1. BiSrBa$_2$O$_6$ (P$\bar{3}$1c, trigonal): r²SCAN absolute value of the nuclear quadrupole coupling constant of strontium 51.1 MHz, highest ν$_{NQR}$(Sr) 8.51 MHz, electric field gradient V$_{zz}$ at Bi -4.63 ×10²¹ V/m², Bi-site field-gradient asymmetry parameter 0.00, absolute value of the nuclear quadrupole coupling constant of bismuth 47.3 MHz, highest ν$_{NQR}$(Bi) 7.88 MHz
2. ScLa$_3$Sr$_3$Se$_8$ (R$\bar{3}$m, rhombohedral): r2SCAN+rVV10 absolute value of the nuclear quadrupole coupling constant of lanthanum 17.2 MHz, highest ν$_{NQR}$(La) 3.64 MHz, electric field gradient V$_{zz}$ at Sc -0.40 ×10²¹ V/m², Sc-site field-gradient asymmetry parameter 0.00, absolute value of the nuclear quadrupole coupling constant of scandium 2.11 MHz, highest ν$_{NQR}$(Sc) 0.452 MHz
3. Nb$_2$BiO$_6$ (C2/m, monoclinic): r²SCAN absolute value of the nuclear quadrupole coupling constant of niobium 36.8 MHz, highest ν$_{NQR}$(Nb) 6.13 MHz
4. SrNiIrSn2 (I-4m2): r²SCAN absolute value of the nuclear quadrupole coupling constant of nickel 16.6 MHz, highest ν$_{NQR}$(Ni) 8.28 MHz, electric field gradient V$_{zz}$ at Sn -11.6 ×10²¹ V/m², Sn-site field-gradient asymmetry parameter 0.81
5. VKTeO$_5$ (P2$_1$/c, monoclinic): r²SCAN absolute value of the nuclear quadrupole coupling constant of vanadium 4.16 MHz, highest ν$_{NQR}$(V) 0.796 MHz, electric field gradient V$_{zz}$ at Te -49.7 ×10²¹ V/m², Te-site field-gradient asymmetry parameter 0.38
6. InZn$_8$Ni$_4$ (I4/mmm, tetragonal): r²SCAN absolute value of the nuclear quadrupole coupling constant of indium 82.6 MHz, highest ν$_{NQR}$(In) 13.8 MHz
7. Sc2Mg3Al2 (Cmmm): r²SCAN absolute value of the nuclear quadrupole coupling constant of aluminum 6.09 MHz, highest ν$_{NQR}$(Al) 1.77 MHz
8. Cu3ZnGa (Cmcm): r²SCAN absolute value of the nuclear quadrupole coupling constant of gallium 16.5 MHz, highest ν$_{NQR}$(Ga) 8.33 MHz
9. UCaBa$_2$S$_6$ (P2$_1$/c, monoclinic): r2SCAN+rVV10 absolute value of the nuclear quadrupole coupling constant of calcium 0.439 MHz, highest ν$_{NQR}$(Ca) 0.089 MHz, electric field gradient V$_{zz}$ at U 3.09 ×10²¹ V/m², U-site field-gradient asymmetry parameter 0.25
10. BiZrSr (P4/nmm, tetragonal): r2SCAN+rVV10 absolute value of the nuclear quadrupole coupling constant of zirconium 16.2 MHz, highest ν$_{NQR}$(Zr) 4.84 MHz, electric field gradient V$_{zz}$ at Bi 11.6 ×10²¹ V/m², Bi-site field-gradient asymmetry parameter 0.00, absolute value of the nuclear quadrupole coupling constant of bismuth 119 MHz, highest ν$_{NQR}$(Bi) 19.8 MHz
11. Tl2Ag2ZrSe4 (C2/m): r2SCAN+rVV10 absolute value of the nuclear quadrupole coupling constant of zirconium 16.6 MHz, highest ν$_{NQR}$(Zr) 4.49 MHz
12. CoBaNaF$_6$ (P2$_1$/c, monoclinic): r2SCAN+U absolute value of the nuclear quadrupole coupling constant of barium 54.3 MHz, highest ν$_{NQR}$(Ba) 27.9 MHz, electric field gradient V$_{zz}$ at Co 20.2 ×10²¹ V/m², Co-site field-gradient asymmetry parameter 0.06, absolute value of the nuclear quadrupole coupling constant of cobalt 205 MHz, highest ν$_{NQR}$(Co) 44.0 MHz
13. PdBa$_6$As$_2$N (P2$_1$/c, monoclinic): r2SCAN+rVV10 absolute value of the nuclear quadrupole coupling constant of nitrogen 0.578 MHz, highest ν$_{NQR}$(N) 0.533 MHz
14. TiGe (Cmcm, orthorhombic): r²SCAN absolute value of the nuclear quadrupole coupling constant of germanium 26.9 MHz, highest ν$_{NQR}$(Ge) 4.31 MHz
15. CoPtCrO6 (C2/c): r2SCAN+U absolute value of the nuclear quadrupole coupling constant of chromium 14.0 MHz, highest ν$_{NQR}$(Cr) 7.02 MHz
16. ZnRb$_2$GeS$_4$ (Fddd, orthorhombic): r2SCAN+rVV10 absolute value of the nuclear quadrupole coupling constant of zinc 4.14 MHz, highest ν$_{NQR}$(Zn) 1.23 MHz, electric field gradient V$_{zz}$ at Ge 0.37 ×10²¹ V/m², Ge-site field-gradient asymmetry parameter 0.48, absolute value of the nuclear quadrupole coupling constant of germanium 1.74 MHz, highest ν$_{NQR}$(Ge) 0.284 MHz